First-principles data

r²SCAN run on ordered In₀.₂₅Al₀.₇₅As (space group P4̄3m, No. 215), Cu_{Al} defect, an ordered alloy finished: Bader charge of the Cu atom in charge state -2 = 0.22 e
r²SCAN run on Al8SbAs7 (space group F-43m), Cu on Al's site, an ordered alloy, on the 16e site with 3 As + 1 Sb neighbours at a mean 2.49 Å (remark: this charge state isn't settled) finished: Bader charge of the Cu atom in charge state 0 = 0.22 e
r²SCAN run on Aurivillius-phase SrBi₂Ta₂O₉ (space group Cmc2₁, No. 36), Cu_{Bi} defect finished: Bader charge of the Cu atom in charge state +3 = 1.30 e, Bader charge of the Cu atom in charge state 0 = 1.32 e, Bader charge of the Cu atom in charge state -1 = 1.19 e, Bader charge of the Cu atom in charge state -2 = 0.78 e
r²SCAN run on tetragonal BaTiO₃ (space group P4mm, No. 99), Cu_{Ti} defect (remark: the perfect host is probably unstable at 0 K) finished: Bader charge of the Cu atom in charge state 0 = 1.43 e